Simulation summary

crystal; symmetry; system; theory; result; expt.
SrCu2Sn2; C2/m; -; DFT (r2SCAN); r2SCAN resistivity of a square wire of width 8 nm at 300 K 28.7 μΩ-cm; -
Rb7Au3W2O8; Cm; -; r²SCAN+rVV10; "ρ 4.96 g/cc; energy above the lowest-energy combination of other phases 127 meV per atom; E_coh per atom 4.47 eV per atom"; -
BaRh2Ge2; I4/mmm; -; DFT (PBEsol); "electron-phonon resistivity at 300 K along the direction of highest conductivity 12.09 μΩ-cm; ratio of the largest to the smallest principal resistivity 2.37; Ziman resistivity ρe-ph at T = 77 K 3.56 μΩ-cm; relative temperature coefficient of the electron-phonon resistivity, d(ln ρ)/dT, at 300 K 0.35 % per K; Drude relaxation time at 300 K 22.7 fs; DFT-PBEsol intraband plasma frequency 3.31 eV"; -
Mg3Co2O6; C2/m; ISPIN = 1; DFT (r2SCAN); calculated band gap 1.93 eV; -
Cd(SeCN)2 (cadmium selenocyanate); C2/m; -; DFT (r2SCAN); formation energy 0.16 eV per atom; -
YP12I3; P-1; -; r²SCAN+rVV10; "ρ 3.27 g/cc; energy above the lowest-energy combination of other phases 29 meV per atom; E_coh per atom 3.58 eV per atom"; -
ZnCN2 (zinc cyanamide); C2/c; -; r²SCAN+D4; "ρ 3.51 g/cc; energy above the lowest-energy combination of other phases 40 meV per atom"; -
ThO2; Pnma; -; DFT (r2SCAN); "ρ 10.64 g/cc; energy above the lowest-energy combination of other phases 134 meV per atom; E_coh per atom 7.93 eV per atom"; "ThO2 (Fm-3m): density = 10.01 g/cm³ (bulk density of ceramic product); ThO2 (cubic, Fm-3m): cohesive energy = 7.95 eV per atom (atomization enthalpy at 298 K, thermochemical cycle)"
Sr3Al2Ge2; Immm; -; DFT (r2SCAN); net spin moment 0.00 μB/atom; -
ordered Hg0.25Cd0.75Se; C2/m; gap: HSE06, wavelength: 589, thickness: 500; r²SCAN+rVV10 with independent particles and HSE06's gap; high-frequency dielectric constant ε∞ in the independent-particle approximation 7.73; -
ZnTi3Nb2O12; Cmmm; -; DFT (r2SCAN); calculated Kane energy at the minimum direct band gap 0.00 eV; -
HgTaS2; P63/mmc; -; r²SCAN+rVV10; "transparency bandwidth above the lowest plasmon energy 0.55 eV; width of the energy window where the principal components of Re ε differ in sign 0.66 eV; chroma C* 7; L* 66; colour coordinate a* -1; b* value 7"; -